Simulation summary

At the level of a mean-field microkinetic model on r²SCAN+rVV10//rev-vdW-DF2 (worse than guessing on published processes), thermal ALD of NiAl on Al-terminated NiAl(100) using Ni(CO)4 and then AlH(CH3)2 (doses: 10 Pa for 2 s then 100 Pa for 10 s, with 5 s purges) (remark: this model missed its lab check; growth from the precursor alone may be false; the model has no sink for the precursor's carbon, so any that stays limits growth; saturation is unsure, as dense layers rebuild the surface; unlimited, CVD-like growth from an endless supply of gas, off the film's composition, with solid Al2O3 favoured; the co-reactant alone keeps depositing its own metal; the precursor alone deposits more if its residues can form a compound) shows a net Al growth per cycle (200 °C) of 2800 atoms/nm² and a net Ni growth per cycle (200 °C) of 0.34 atoms/nm².